gaseous MnCp(CO)(N2), name: carbonyl(cyclopentadienyl)(dinitrogen)manganese by ωB97M-V//ωB97X-D3(BJ) (remark: a ground state's spin is unsure) -> contribution of manganese 3d atomic orbitals to the molecular orbital that loses an electron on vertical ionization 77 %, contribution of carbon 2p atomic orbitals to the molecular orbital that loses an electron on vertical ionization 13 %, contribution of oxygen 2p atomic orbitals to the molecular orbital that loses an electron on vertical ionization 7 %, RMS radius of the orbital vacated by vertical ionization 1.3 Å